PBE gives ZrSi6C7 (R3m, No. 160) a volume of 11.3 Å³ per atom.